Sm$_3$Si$_2$O$_8$Cl (Pnma) was studied in r2SCAN meta-GGA, where its hole mass (along a) equals 1.5 m_e, its hole mass (along c) equals 3.5 m_e and its hole mass (along b) equals 47 m_e.
tugtupite (Na$_4$BeAlSi$_4$O$_{12}$Cl) was studied in r2SCAN meta-GGA, where its hole mass (in the ab plane) equals 21 m_e and its hole mass (along c) equals 21 m_e.